- Pbcn ZrO2 (101) slab in vacuum (7 cation layers), Miller indices referred to a 5.0 × 5.6 × 5.2 Å cell, clean surface: HSE06 on r2SCAN+rVV10 geometries (remark: this method missed its lab check; the Pbcn crystal isn't quite a minimum; the k-mesh can miss a band edge) ionisation energy (from the bulk band edge, face with the higher vacuum level) 7.51 eV, ionisation energy (from the bulk band edge, face with the lower vacuum level) 6.85 eV
- freestanding (011)-oriented Hf0.5Zr0.5O2 thin film 8 cation layers thick, cut from the ferroelectric orthorhombic Pca2_1 phase, polar axis along c, alternating Hf and Zr planes, 5 H2O adsorbed per 37 Å² surface cell on each side: r2SCAN+rVV10 (remark: the same calculation in HSE06 missed its lab check; some molecules are loosely bound and turn easily; sensitive to the arrangement of H; the k-mesh can miss a band edge) ionisation energy (from the bulk band edge, polarization's positive face) 5.12 eV, ionisation energy (from the bulk band edge, polarization's negative face) 7.88 eV
- freestanding (112)-oriented tetragonal HfO2 (P42/nmc) thin film with a thickness of 8 cation layers, ε∥ = -3% (biaxial), both faces clean, (hkl) in the 3.6 × 3.6 × 5.2 Å setting: r2SCAN+rVV10 (remark: the same calculation in HSE06 missed its lab check; it may have no barrier to the lower form; only metastable; the k-mesh can miss a band edge) ionisation energy (from the bulk band edge, mean of both faces) 7.34 eV
- substrate-free ultrathin film of anatase-type TiO2 (parent space group I41/amd, (001) orientation, 5 cation layers), nothing adsorbed on either face: HSE06 on r2SCAN+rVV10 geometries (remark: not checked against measurements; the k-mesh can miss a band edge) ionisation energy (mean of both faces) 7.45 eV, electron affinity (mean of both faces) 4.10 eV, calculated band gap (counting any surface states) 3.35 eV